First-principles data

| Crystal | Space group | System | experiment | Theory | Formation energy from the elements [eV atom⁻¹] |
|---|---|---|---|---|---|
| iridium platinum boride (Ir<sub>3</sub>PtB) | #164 | - | - | r2SCAN | -0.05 |
| DyCo₂Si₂ | I4/mmm, No. 139 | - | - | r2SCAN | -0.77 |
| manganese cobalt nickel antimonide (Mn<sub>2</sub>Co<sub>2</sub>NiSb<sub>2</sub>) | #115 | - | - | r2SCAN | -0.21 |
| CaLu<sub>2</sub>CF<sub>4</sub> | #166 | - | - | r2SCAN | -3.24 |
| MoCoNi<sub>2</sub> intermetallic | #139 | - | - | r2SCAN | 0.05 |
| scheelite-type hafnium(IV) silicate | #88 | - | HfSiO4 (hafnon (zircon structure), I41/amd): formation enthalpy -2050.6 kJ/mol, or -3.5422 eV/atom (298 K, drop solution calorimetry) | r2SCAN+rVV10 | -3.45 |
| strontium tantalum fluoride (SrTaF<sub>7</sub>) | #4 | - | - | r2SCAN | -3.77 |
| Y<sub>4</sub>MgNi<sub>2</sub>In intermetallic | #38 | - | - | r2SCAN | -0.36 |
| tantalum boride (Ta<sub>5</sub>B<sub>12</sub>) | #166 | no spin | - | r2SCAN | -0.71 |
| ZrNBr | Pmmn | - | - | HSE06+D3 | -1.80 |
| thallium samarium indium selenide (Tl<sub>8</sub>Sm<sub>7</sub>InSe<sub>16</sub>) | #12 | no spin | - | r2SCAN+rVV10 | -1.46 |
| SrB<sub>2</sub>C<sub>2</sub> | #127 | - | - | r2SCAN | -0.36 |
| ZrRe<sub>53</sub> intermetallic | #187 | - | - | PBEsol | 0.02 |
| ErAuIn intermetallic | #189 | - | - | r2SCAN | -0.86 |
| HeTi8Mo4Al4 | I4/mmm | no spin | - | r2SCAN | -0.15 |
| CsHf2TiTe2 | P4/mmm | - | - | r2SCAN+rVV10 | -0.71 |
| LaPdAl<sub>2</sub> intermetallic | #63 | - | - | r2SCAN | -0.78 |
| magnesium niobium nitride (MgNbN<sub>2</sub>) | #12 | - | - | r2SCAN | -1.22 |
| potassium antimony hexafluoride | #148 | - | - | r2SCAN | -2.78 |
| HoPaAl<sub>4</sub> intermetallic | #191 | - | - | r2SCAN | -0.37 |
| actinium copper silicide (AcCuSi) | #109 | - | - | r2SCAN | -0.57 |
| MgZrTeO<sub>6</sub> | #150 | - | - | r2SCAN | -2.46 |
| aluminum niobium rhenium oxide (Al<sub>2</sub>Nb<sub>2</sub>Re<sub>2</sub>O<sub>15</sub>) | #166 | - | - | r2SCAN | -2.43 |
| Na<sub>2</sub>CuAg<sub>3</sub> intermetallic | #194 | - | - | r2SCAN | 0.01 |
| hafnium diarsenide | #62 | - | - | r2SCAN | -0.84 |
| DyMgNi<sub>4</sub> intermetallic | #216 | - | - | r2SCAN | -0.36 |
| sodium yttrium titanium oxide (NaYTiO<sub>4</sub>) | #62 | - | - | r2SCAN | -3.26 |
| lanthanum copper silicide (LaCu<sub>2</sub>Si<sub>2</sub>) | #139 | - | - | r2SCAN | -0.62 |
| LiMo<sub>2</sub>Ni<sub>7</sub> intermetallic | #12 | - | - | r2SCAN | 0.01 |
| BaAu<sub>2</sub> intermetallic | #191 | - | - | r2SCAN+rVV10 | -0.77 |
| barium nickel silicide (BaNi<sub>2</sub>Si<sub>2</sub>) | #139 | - | - | r2SCAN+rVV10 | -0.52 |
| Rb<sub>2</sub>PoI<sub>6</sub> | #225 | - | - | r2SCAN+rVV10 | -0.93 |